DFT results

| crystal | case | functional | remark | Gibbs free energy rise ΔG (25 °C, between the two barrier-defining points of ωB97M-V) [kJ mol⁻¹] |
|---|---|---|---|---|
| silicon nitride wet-etch step in which water, aided by H3PO4, cleaves the Si-N bond of the model cluster Si(NH2)3-NHSi(OH)3 in aqueous solution | 3 extra explicit H2O, [etchant] = 1 M, associative pathway | B3LYP-D4/C-PCM | this method missed its lab check; probably overstates the barrier, as another protonated group would leave first; another path, with a much lower barrier, may be taken instead; ωB97M-V's Si-N barriers are far below those from measured etch rates | 69.6 |
| the aqueous cleavage of the Si-N bond of Si(CH3)(NH2)2-NHSiH3 (a cluster model of SiCN) by H3PO4 | 3 further explicit waters, etchant at 1 mol/L, associative path | B3LYP-D4/C-PCM | this method missed its lab check; probably overstates the barrier, as another protonated group would leave first; ωB97M-V's Si-N barriers are far below those from measured etch rates | 46.1 |